Simulation summary

## zinc-blende GaP, complex of a vacant gallium site and a nitrogen-for-phosphorus substitution, most favourable atomic arrangement for each defect charge
DFT-HSE06 results
remark: it may have changed its form; not checked against measurements
ε(-1/-2) − E_VBM at -2% (001) biaxial strain, lowest-energy orientation: 0.622 eV

## cubic Sc2O3 in Ia-3, Mg on Sc's site next to N on O's site, in its lowest form at each charge
DFT-HSE06 results
remark: the supercell may bias an open shell's anisotropy; it may have changed its form; not checked against measurements
ε(+2/+1) − E_VBM at -2% (001) biaxial strain, lowest-energy orientation: 1.909 eV